DFT results

According to TPSS, a two-dimensional (2D) nanosheet of ordered In0.5Ga0.5S (remark: doubtful) has an ionization potential of 6.2 eV.
At the LDA level, InYN2 (P3m1) shows a computed band gap of 0.5 eV.
According to r2SCAN, Sc2Ge2Te5 (P-3m1) (P-3m1 ordering, 0% unlike pairs) (remark: doubtful: it includes the strain energy of another functional's geometry) has an energy relative to the P-3m1 order with 29% unlike pairs of 85.64 meV/atom.
At the revTPSS level, ordered In1.5Ga0.5S3 (R3) shows a hole mass (harmonic mean over directions) of 0.669 m_e.
At the PBE level, NbTaS5 (Imma) shows a density of 4.134 g/cm³, a mean distance to the nearest neighbour of 2.344 Å, a lattice constant a of 4.840 Å, a lattice constant b of 9.484 Å, a lattice constant c of 15.20 Å and a mean distance from the S site to its first shell of neighbours of 2.442 Å.
At the PET-OMat-S (machine-learned potential) level, NbMo2 (P-3m1) shows a volume of 17 Å³ per atom.
At the MACE-MPA-0+D3(BJ) (machine-learned potential) level, SnSSe (P2/m) (uniaxial strain ε = +2% along [001]) shows an energy relative to the unstrained cell of 2.896 meV/atom and a uniaxial stress, positive in tension of 1.926 GPa.
At the PBE level, TiZrHf2N4 (P2/m) shows a computed band gap of 0.0 eV.
According to PBEsol, NiSbTe4 (P2/m) has a computed band gap of 0.0 eV.
According to LDA, BaLaBiI8 (C2) has a hole mass (harmonic mean over directions) of 0.806 m_e.
At the PBEsol level, zinc-blende ZnS (-0.75% isotropic strain within the (110) plane) shows an energy relative to the unstrained cell of 1.154 meV/atom and a mean in-plane stress, positive in tension of -1.115 GPa.
At the WC level, Pt3Gd (Pm-3m) shows a net moment of 1.8 μB per atom.
At the PBEsol level, SrPb3 (Pm-3m) (-3% biaxial strain in the (001) plane, other dimensions held) shows a mean in-plane stress, positive in tension of -3.285 GPa.
According to r2SCAN+D3(BJ), ordered Sb2S1.5Te1.5 (C2/m) (+1% isotropic strain within the (001) plane) has an energy relative to the unstrained cell of 1.063 meV/atom and a mean in-plane stress, positive in tension of 0.576 GPa.
According to PBE+D3(BJ), ordered WSe1.5Te0.5 (P-3m1) has a density of 9.700 g/cm³, a mean distance to the nearest neighbour of 2.569 Å, a lattice constant a of 3.332 Å, a lattice constant c of 26.07 Å and a mean distance from the W site to its 6 nearest neighbours of 2.583 Å.
According to r2SCAN, Co6NbTi (P4/mmm) (+1.5% isotropic strain within the (001) plane) has a strain normal to the (001) plane of -1.499 %.